Calculated properties

1. HfF4···CH3CH(CH3)OH reactant complex on the gas-phase protonolysis pathway to Hf(CH3CH(CH3)O)F3 + HF, S = 0: ωB97X-D3(BJ) Hf-F internuclear distance for the bond broken in going from reactants to products 1.94 Å, Mayer bond order for the hafnium–fluorine bond that undergoes cleavage in the reaction 0.88, H-O internuclear distance for the bond broken in going from reactants to products 0.97 Å, Mayer bond order for the hydrogen–oxygen bond that undergoes cleavage in the reaction 0.94, r(Hf–O) for the bond made in the reaction 2.31 Å, hafnium-oxygen bond order from Mayer analysis for the bond that the reaction forms 0.31